Q: What does DFT (r2SCAN) give for AgPd5As [P4/mmm, No. 123]?
A: The absorptive part of the interband relative permittivity at 0.5 eV is 53, the absorptive part of the interband relative permittivity at 0.75 eV is 86, the absorptive part of the interband relative permittivity at 1 eV is 61, the absorptive part of the interband relative permittivity at 1.25 eV is 30, the absorptive part of the interband relative permittivity at 1.5 eV is 20 and the absorptive part of the interband relative permittivity at 2 eV is 18.

Q: What does DFT (r2SCAN) give for Au9Pt2Pd [P4/mmm, No. 123]?
A: The absorptive part of the interband relative permittivity at 3 eV is 12 and the absorptive part of the interband relative permittivity at 5 eV is 5.2.

Task: estimate the DFT (r2SCAN) result for In2Ni2Mg [P-3m1, No. 164].
Answer: absorptive part of the interband relative permittivity at 0.5 eV 16, absorptive part of the interband relative permittivity at 0.75 eV 23, absorptive part of the interband relative permittivity at 1 eV 14, absorptive part of the interband relative permittivity at 1.25 eV 15, absorptive part of the interband relative permittivity at 1.5 eV 12 and absorptive part of the interband relative permittivity at 2 eV 9.3

Q: What does DFT (r2SCAN) give for Au8Pt4Y [I4/mmm, No. 139]?
A: The absorptive part of the interband relative permittivity at 0.5 eV is 72, the absorptive part of the interband relative permittivity at 0.75 eV is 58, the absorptive part of the interband relative permittivity at 1 eV is 36, the absorptive part of the interband relative permittivity at 1.25 eV is 26, the absorptive part of the interband relative permittivity at 1.5 eV is 20 and the absorptive part of the interband relative permittivity at 2 eV is 19.